DFT results

Calculations on a single Mg adatom at a close-packed step of Ag(100) with r²SCAN+rVV10 (remark: this method missed its lab check on barriers) yield an activation energy for adatom hopping on the upper terrace of 0.367 eV, a hopping activation energy along the base of the step of 0.258 eV, a step-edge crossing barrier for a downward hop, referenced to the adatom at the upper edge of 0.541 eV, an EES (hopping), descent saddle relative to terrace saddle of 0.294 eV, an energy barrier for an adatom at the upper step edge to descend by exchange with a step-edge atom of 0.392 eV and an EES (exchange), descent saddle relative to terrace saddle of 0.145 eV.
With RPBE, we obtain for an isolated Pd adatom at the A-type step (square microfacet) of Hf(0001) (remark: the same calculation in r2SCAN+rVV10 missed its lab check on barriers; the slab's magnetism may be an artefact) an activation energy for adatom hopping on the upper terrace of 0.290 eV, a hopping activation energy along the base of the step of 0.460 eV, a step-edge crossing barrier for a downward hop, referenced to the adatom at the upper edge of 1.034 eV, an EES (hopping), descent saddle relative to terrace saddle of 0.825 eV, an energy barrier for an adatom at the upper step edge to descend by exchange with a step-edge atom of 1.122 eV and an EES (exchange), descent saddle relative to terrace saddle of 0.914 eV.